DFT results

Crystal	Space group	System	Functional	Band gap of the bands used, in HSE06 with spin-orbit coupling [eV]
AgHg2AlTe4	Pc	temperature: 300, bands: hse06, carriers: electrons, doping: 19	r2SCAN's bands fitted to HSE06's (with spin-orbit coupling)	0.77